DFT results

LDA predicts that hcp Pt in P63/mmc has a density of states within about 0.2 eV of the Fermi energy of 1.852 states/eV per atom and a Fermi velocity averaged over the Fermi surface of 3.841 10⁵ m/s.
r2SCAN predicts that PtAg3 in #12 has a density of states within about 0.2 eV of the Fermi energy of 0.321 states/eV per atom and a Fermi velocity averaged over the Fermi surface of 8.965 10⁵ m/s.
LDA predicts that Zr2CO in #51 has a density of states within about 0.2 eV of the Fermi energy of 0.254 states/eV per atom.
PBEsol gives AlB2-type CaSi2 (10 GPa) a density of states within about 0.2 eV of the Fermi energy of 0.461 states/eV per atom and a Fermi velocity averaged over the Fermi surface of 5.994 10⁵ m/s.
MS-PBEl gives D03 Cu3Al (+0.75% axial strain in the [111] direction) a density of states within about 0.2 eV of the Fermi energy of 0.263 states/eV per atom, a Fermi velocity averaged over the Fermi surface of 11.92 10⁵ m/s, a strain-induced change in total energy of 0.196 meV per atom and a stress along the uniaxial loading direction (positive for tension) of 2.180 GPa.
WC gives LaAuCuGa in R3m a density of states within about 0.2 eV of the Fermi energy of 0.716 states/eV per atom and a Fermi velocity averaged over the Fermi surface of 3.879 10⁵ m/s.
optPBE-vdW predicts that CuZr2 in #12 has a density of states within about 0.2 eV of the Fermi energy of 1.020 states/eV per atom.
PBEsol gives HfTiPt2W2 in #44 (keeping the HfTiNi2W2 lattice) a density of states within about 0.2 eV of the Fermi energy of 0.901 states/eV per atom.
PBEsol predicts that ε-Co3N has a density of states within about 0.2 eV of the Fermi energy of 1.191 states/eV per atom, a DOS spin polarization near EF of -44.39 % and a maximum atom-resolved spin moment of 0.858 Bohr magnetons.
HSE06 predicts that AlNiCu in #99 has a density of states within about 0.2 eV of the Fermi energy of 0.319 states/eV per atom.
MS2 predicts that ZrAl2Si in #139 has a density of states within about 0.2 eV of the Fermi energy of 0.409 states/eV per atom and a Fermi velocity averaged over the Fermi surface of 5.259 10⁵ m/s.
vdW-DF-cx gives MgLa3Y2 in #123 a density of states within about 0.2 eV of the Fermi energy of 1.425 states/eV per atom.
HSE06 predicts that K2NaAgF6 in Fm-3m (on the lattice of K2NaCuF6) (remark: doubtful: a missing or small moment may come from starting with too little spin, or none) has a density of states within about 0.2 eV of the Fermi energy of 0.804 states/eV per atom.
HSE06 predicts that Ta3Ru in #123 has a density of states within about 0.2 eV of the Fermi energy of 0.267 states/eV per atom and a Fermi velocity averaged over the Fermi surface of 8.187 10⁵ m/s.
mBEEF gives A15 V3Pt in #223 a density of states within about 0.2 eV of the Fermi energy of 1.343 states/eV per atom.
r2SCAN gives BaPtInSn2 in #44 a density of states within about 0.2 eV of the Fermi energy of 0.396 states/eV per atom.